PBE gives Ta2NbV3N6 (P-6) (remark: doubtful: it includes the strain energy of another functional's geometry) a TaVN2–NbVN2 mixing energy (P-6 endmembers as reference) of -5.703 meV per atom.